First-principles data

Q: What does a mean-field microkinetic model on rev-vdW-DF2 (worse than guessing on published processes) give for thermal ALD of PtSi on Si-terminated PtSi(011) (axes b < a < c) from Pt(CH3)3Cp, then Si2H6 (doses: 10 Pa for 2 s then 100 Pa for 10 s, with 5 s purges) (remark: this model missed its lab check; the model has no sink for the precursor's carbon, so any that stays limits growth; saturation is unsure, as dense layers rebuild the surface; no growth of PtSi, with solid C favoured; that may be false, as this functional puts deposition too far uphill)?
A: The net Pt loading per cycle at T = 200 °C is 0.00 atoms/nm² and the net Si loading per cycle at T = 200 °C is 0.00 atoms/nm².